With r2SCAN, we obtain for GaNbS2 (gallium niobium sulfide) [P-6m2] a first-neighbor distance r(Nb–S) of 2.46 Å and a first-neighbor distance r(Ga–S) of 2.62 Å.